compound, system, functional, remark, result
O vacancy near the (0001)-oriented 4H-SiC/Al₂O₃ interface, "0.8 Å into the a-Al₂O₃ from interface 1, (0001) Si face of 4H-SiC in contact with Al₂O₃", HISS, one site in one model; one charge is only metastable; includes a wider rearrangement of the stack; the same calculation in HSE06 missed its lab check, 0/-1 trap level above the valence band edge of 4H-SiC 4.95 eV
O vacancy with added H and OH near the interface of nitrided SiO2 on the polar faces of 4H-SiC, 0.9 Å into nitrided a-SiO₂ from interface 1 (Si-face 4H-SiC(0001)/SiO₂), DFT (r2SCAN), one site in one model; a lower structure may be missing; the same calculation in HSE06 missed its lab check, +2/0 trap level above the valence band edge of 4H-SiC 0.60 eV